Crystal, Space group, System, Functional, Result
tetragonal MnPd₅Ga, #123, -, DFT-PBEsol, lattice parameter a 3.918 Å; lattice parameter c 6.873 Å
orthorhombic In₅GaAs₃Sb₃, #25, "Sn substituting for In (SnIn) (site 5 of 5), site fraction 1/10", DFT-r2SCAN, lattice parameter a 4.458 Å; lattice constant b 4.449 Å; lattice parameter c 18.82 Å; average distance from the dopant site to its 4 nearest neighbors 2.763 Å; atomic volume change ΔΩ/Ω0 1.114 %
orthorhombic Cu₂HgSiS₄, #31, "Ru substituting for Si (RuSi), site fraction 1/4", DFT-r2SCAN, lattice parameter a 7.660 Å; lattice constant b 6.446 Å; lattice parameter c 6.266 Å; average distance from the dopant site to its 4 nearest neighbors 2.230 Å; atomic volume change ΔΩ/Ω0 0.641 %
K2NaGaAs2, -, "(010) film, about 7 Å thick", DFT-PBEsol, lattice parameter a 6.536 Å; lattice constant b 6.703 Å; mean nearest-neighbour distance 2.837 Å; geometric thickness (center to center of the outermost atoms) 5.062 Å